## Sc₄N₃ (space group R3̄m, rhombohedral)
r2SCAN results
crystal elongation from the Wulff construction: 1
flatness of the equilibrium crystal shape: 1.08
mean specific surface energy of the Wulff polyhedron: 1.39 J m-2
nanoparticle formation energy (size 5 nm): -1.711 eV/atom

## FeSi (space group Pnma, orthorhombic), dilute-limit As incorporation
r2SCAN results
As solution enthalpy: -0.01 eV
solution energy of As at the solubility limit: 0.10 eV
change in supercell volume due to one As atom: 2.2 Å3
ΔH_sol(saturation) − ΔH_sol(elemental reference): 0.11 eV

## Ti₃O (space group Cmmm, orthorhombic), (110) facet
r2SCAN results
workfunction: 3.8 eV

## Cu₂Ga₂TeSe₃ (space group C2, monoclinic)
DD-RSH-CAM with spin-orbit coupling results
calculated band gap E_g: 1.6 eV

## PtAuSe₄ (space group P2/m, monoclinic)
r²SCAN+D4 results
atomic volume: 22 Å³ per atom

## CsAlS₂ (space group C2/c, monoclinic)
the study of doping limits (r²SCAN, against HSE06's band edges) results
p-type pinning energy relative to the VBM: -0.26 eV
n-type Fermi-level limit below E_C: 0.43 eV

## ScHf₈N₁₁ (space group Cm, monoclinic)
r2SCAN results
total magnetic moment per atom: 0.0 Bohr magnetons per atom

## BiScO4 (space group P2/c)
r2SCAN results
theoretical density: 6.97 g/cm³
formation energy ΔE_cp relative to the most competing phases: 23 meV/atom
atomization energy per atom: 5.08 eV/atom